Computed values

LAK on r2SCAN geometries run on a-InGaZnO (In:Ga:Zn = 1:4:1), O vacancy holding one H (charge 0; as H on metal; the missing O was bonded to 2 Ga; nearest metals Ga at 1.8 Å, Ga at 2.5 Å, Zn at 2.7 Å, Ga at 2.8 Å and Zn at 3.0 Å) (remark: not checked against measurements; a learned potential made the glass; this form is never the stable one in HSE06) finished: standard deviation of the whole ESR pattern from In, Ga and H hyperfine splittings = 115.9 mT, standard deviation of the whole ESR pattern from In, Ga and H hyperfine splittings (without the nucleus that adds most) = 22.1 mT, participation ratio of the spin (as a share of a cell of about 170 atoms) = 0.036
transition-state theory on r2SCAN+rVV10 run on model of the native oxide film on cobalt, wurtzite CoO(0001) with bridging OH at a surface density of 5.7 nm⁻², reaction O-H* + Ru(EtCp)2 → O-Ru(EtCp)* + EtCpH (Ru(EtCp)2 = bis(ethylcyclopentadienyl)ruthenium) at a full inhibitor layer of aniline (bound by aniline + OH* → C6H6N* + H2O; 3.6 per nm²), lateral cell area 1.40 nm², under 10 Pa of gas (remark: not checked against measurements; a higher saddle may lie on the way; an unconfirmed saddle; other bonds change too; with estimated vibrations) finished: log10 of the prefactor of the reaction from the adsorbed state in s⁻¹ (250 °C) = 13.3, log10 of the rate constant of the reaction from the adsorbed state in s⁻¹ (250 °C) = -16.8
optB88-vdW//rev-vdW-DF2 run on reaction CH3OH(a) → CH2OH(a) + H(a) on RhSi(011) in the MnP structure with Si termination (axes b < a < c) (remark: the same calculation in rev-vdW-DF2 missed its lab check) finished: activation barrier from the adsorbed reactant = 1.52 eV, energy of the transition state relative to the gas-phase reactant = 0.61 eV
rev-vdW-DF2//r2SCAN+rVV10 run on ZnF2 (110) with one ZnF2 unit added, reaction Zn* + 2 F* + 2 Sn(acac)2(g) → Zn(acac)2(g) + 2 SnF(acac)(g) at the added Zn atom (originally bonded to 5 F), 1.65 nm² surface cell (remark: r2SCAN+rVV10 missed its lab check on which materials etch) finished: overall reaction energy per atom removed = 0.47 eV
PBEsol ΔSCF on r2SCAN geometries run on alpha-Al2O3 [R-3c], Mo on Al's site, charge +3, atom: Al with 6 O at 1.79 to 2.10 Å, 2.8 Å from the defect (remark: such values missed their lab check, which had only other elements) finished: core-level Al 2p binding-energy shift (relative to the perfect crystal) = 1.44 eV
r2SCAN+rVV10 run on carbon [No. 194], graphite-type structure, uniaxial tension along [0001], all other stress components relaxed (remark: not checked against measurements) finished: engineering tensile strain at the peak stress = 15 %
ωB97M-V/SMD//B3LYP-D4 with no outer waters run on aqueous-phase [HfCl4(H2O)2], octahedral coordination, spin singlet finished: HOMO energy = -10.692 eV, LUMO energy (may be a diffuse state) = 0.443 eV, continuum solvation energy = -115.3 kJ/mol, dipole moment = 11.68 D
r2SCAN+rVV10 run on otherwise hydrogen-covered silicon (001)-(2×1) surface, reaction Si4H10(g) → Si2H5* + Si2H5* (dissociative adsorption) at the two atoms of one dimer (bare Si and bare Si), 2.36 nm² surface cell (remark: this method missed its lab check on barriers; a lower path may exist) finished: activation barrier (from the adsorbed state) = 0.88 eV, transition-state energy (relative to the separated reactants) = 0.13 eV, reverse barrier = 2.96 eV, overall barrier (largest rise from any state to a later one) = 0.88 eV
ωB97M(2)//PBE0-D3(BJ) run on gaseous IrCl (remark: spin-orbit coupling is treated only roughly) finished: energy of the broken-symmetry singlet relative to the triplet = 32.3 kJ/mol
transition-state theory on optB88-vdW//r2SCAN+rVV10 (no better than guessing on published processes) run on adsorbate-free W(110) against model SiOCH (methylated a-SiO2, 2.8 Si-bound CH3 and 1.4 OH per square nanometre), initial uptake of tetrakis(dimethylamido)hafnium after the inhibitor butanal (100 Pa; a full layer wherever it stays), p_precursor = 10 Pa (remark: r2SCAN+rVV10 missed its lab check on sticking probabilities; first steps on ideal surfaces, not a film's selectivity; one patch of a glass that a learned potential made; the slab may have a lower form; this approach missed its lab check on selectivity; uptake on SiOCH may be too high; uptake on W(110) may be too high) finished: log10 of the uptake rate on W(110) over that on SiOCH (150 °C) = -16.1, log10 of the uptake rate on W(110) over that on SiOCH (250 °C) = -15.1, log10 of the uptake rate on W(110) over that on SiOCH (350 °C) = -14.3
transition-state theory on ωB97M-V//r2SCAN+rVV10 with a CCSD(T) cluster correction run on otherwise hydrogen-covered silicon (001)-(2×1) surface, reaction SnH4(g) → SnH3* + H* (dissociative adsorption) at the two atoms of one dimer (bare Ge and bare Ge), 2.36 nm² surface cell (remark: r2SCAN+rVV10 missed its lab check on barriers) finished: log10 of the rate of crossing the barrier in s⁻¹ (from the gas at 1 Torr, per free site, 400 °C) = 4.2, log10 of the rate of crossing the barrier in s⁻¹ (from the gas at 1 Torr, per free site, 600 °C) = 3.9, log10 of the rate of crossing the barrier in s⁻¹ (from the gas at 1 Torr, per free site, 800 °C) = 3.7, log10 of the rate of crossing the barrier in s⁻¹ (from the gas at 1 Torr, per free site, 1000 °C) = 3.6, log10 of the rate constant of crossing the barrier in s⁻¹ (from the adsorbed state, 400 °C) = 10.9, log10 of the rate constant of crossing the barrier in s⁻¹ (from the adsorbed state, 600 °C) = 11.2
PBEsol run on interstitial O at the (131) twin boundary in C54 TiSi2, one solute atom per 0.73 nm², with a the shortest axis and c the longest (remark: not checked against measurements) finished: Rice-Wang change in the work of separation per solute atom (negative if embrittling) (solute at its most stable site on either fracture surface) = -2.11 eV
rev-vdW-DF2 run on As atom occupying the N lattice site of a freestanding h-BN single layer (remark: depends on the cell's size; a lower bound, as the guest's own compounds aren't counted; not checked against measurements) finished: formation energy when neutral (B-rich, with As from solid As) = 2.31 eV, formation energy when neutral (N-rich, with As from solid As) = 4.86 eV
r2SCAN+rVV10 run on α-cristobalite SiO2(101) with 4.9 single silanols per nm², F atom (in C2H5F4W; bonded to W; accepting an H bond from O; one of 3 alike) of the adsorbed product of the step O-WF5* + BEt3 → O-WEtF4* + BEt2F (earlier: WF6 binds at O-H and loses F as HF), coverage 0.61 per nm² (remark: the product may have lower forms) finished: bond length F-W = 1.90 Å, hydrogen-bond length from H to its acceptor (accepted from O) = 1.84 Å, height above the adsorbate-free surface's top heavy atom = 1.7 Å
LAK on r2SCAN geometries run on amorphous InGaZnO4, nearest metal to an H on metal at an O vacancy holding one H (charge +1) (remark: such values missed their lab check; a learned potential made the glass; some sites aren't minima in HSE06; some sites include a lasting rearrangement of the glass) finished: size of the quadrupole coupling C_Q of ⁶⁷Zn (mean over 17 sites where that is Zn) = 21.8 MHz, size of the quadrupole coupling C_Q of ⁶⁷Zn (lowest of 17 sites where that is Zn) = 8.1 MHz, size of the quadrupole coupling C_Q of ⁶⁷Zn (highest of 17 sites where that is Zn) = 54.3 MHz, scatter (1σ) of the size of the quadrupole coupling C_Q of ⁶⁷Zn (over 17 sites where that is Zn) = 9.9 MHz, size of the quadrupole coupling C_Q of ⁶⁷Zn (mean over the 12 sites where it's bonded to 3 O and 1 H) = 21.0 MHz, size of the quadrupole coupling C_Q of ⁶⁷Zn (mean over the 4 sites where it's bonded to 4 O and 1 H) = 16.2 MHz
ωB97X-D3(BJ) run on gaseous Mg(NMe2)(OH)⁻, doublet, anion of: (dimethylamido)(hydroxo)magnesium finished: zero-point energy = 2.519 eV
rev-vdW-DF2 run on Co(CO) adsorbed on a silicon-terminated CoSi2(111) slab precovered with 2.7 cobalt atoms per nm², surface cell area 1.12 nm² finished: net Bader charge on the adsorbate = -0.34 e, work function change on adsorption = 0.26 eV, highest harmonic wavenumber of the adsorbate = 1982 cm-1
LAK on r2SCAN geometries run on amorphous In-Zn-O with In:Zn = 1:1, In atom (bonded to 6 O; 3.43 Å from the defect) at interstitial H (charge -1; as a hydroxyl; nearest metals In at 2.7 Å, In at 2.7 Å, In at 2.9 Å, In at 3.1 Å and Zn at 3.1 Å) (remark: such values missed their lab check, which had only other elements; a learned potential made the glass; it may ionize in a larger cell; metals trap two of the electrons, and in HSE06 such forms are almost never as stable as charge +1; includes a lasting rearrangement of the glass) finished: quadrupole coupling C_Q of ¹¹⁵In = 148 MHz
PW6B95-D3(BJ)//ωB97X-D3(BJ) run on gas-phase oxidative addition of SiH2Cl2 to Ir(acac) to give Ir(SiH2Cl)(acac)Cl, acac: acetylacetonate (remark: the same calculation in ωB97M-V missed its lab check on activation energies) finished: activation enthalpy at 298 K (from separated reactants, singlet path) = -92.0 kJ/mol
HSE06 + Boltzmann transport with a constant mean free path run on hexagonal HfRuP, cell and coordinates from the r²SCAN meta-GGA (remark: not checked against measurements) finished: transverse orbital magnetoresistance Δρ/ρ (averaged over three axes, with field times mean free path at 100 T nm) = 1.5 %, transverse orbital magnetoresistance Δρ/ρ (averaged over three axes, with field times mean free path at 1000 T nm) = 31 %, longitudinal orbital magnetoresistance Δρ/ρ (averaged over three axes, with field times mean free path at 100 T nm) = 0.70 %, longitudinal orbital magnetoresistance Δρ/ρ (averaged over three axes, with field times mean free path at 1000 T nm) = 15 %
ωB97X-D3(BJ) run on reactant complex of the gas-phase reaction Si(OCH3)3(CH2CH2CH3) + cyclo[NHSiH2NHSiH2] → Si(OCH3)2(CH2CH2CH3)(cyclo[NSiH2NHSiH2]) + CH3OH, singlet; second reactant: a molecular model of a silazane ring of two Si; surface modeled: silicon nitride finished: Si-O distance (bond that the reaction breaks) = 1.64 Å, Si-O Mayer bond order (bond that the reaction breaks) = 1.17, H-N distance (bond that the reaction breaks) = 1.00 Å, H-N Mayer bond order (bond that the reaction breaks) = 0.94, Si-N distance (bond that the reaction forms) = 3.41 Å, Si-N Mayer bond order (bond that the reaction forms) = 0.03
PBEsol run on monoclinic polymorph of HfO2 (space group P21/c), lattice-matched to the polar phase's (001) plane under -3% biaxial strain, in its own preferred orientation by energy (remark: not checked against measurements) finished: mean static permittivity (at fixed strain) = 17.1, static permittivity normal to the film (at fixed strain, with its long axis along the film's normal and its twofold axis in the film's plane) = 14.8, mean optical permittivity = 5.01, lowest principal static permittivity (at fixed strain) = 14.4, middle principal static permittivity (at fixed strain) = 17.9, highest principal static permittivity (at fixed strain) = 19.1
ωB97M-V//ωB97X-D3(BJ) run on gas-phase dissociation Mo(MeCp)(CO)2(NO)⁺ → Mo(MeCp)(CO)2 + NO⁺ (remark: not checked against measurements; far from the other functionals; the double hybrid and the other functionals disagree) finished: dissociation energy at 0 K = 5.15 eV
ωB97M-V//ωB97X-D3(BJ) run on the gas-phase dissociation Rh(CO)(PH3)⁺ → Rh(PH3)⁺ + CO (remark: not checked against measurements; a ground state's spin is unsure) finished: dissociation energy at 0 K = 1.31 eV